Computed values

r²SCAN predicts that C substituting for S in Y6CuSe3S2 (space group No. 12) (1 in 8) has a lattice parameter a of 6.920 Å, a length of lattice vector b of 11.99 Å, a lattice parameter c of 6.997 Å, an average distance from the dopant site to its 6 nearest neighbors of 2.561 Å and a volume change per atom of -0.966 %. r²SCAN predicts that Pb substituting for Ga (site 1 of 2) in In3Ga2AlN6 (space group R3) (1 in 4) has a lattice parameter a of 5.899 Å, a lattice parameter c of 16.54 Å, an average distance from the dopant site to its 4 nearest neighbors of 2.345 Å and a volume change per atom of 4.376 %.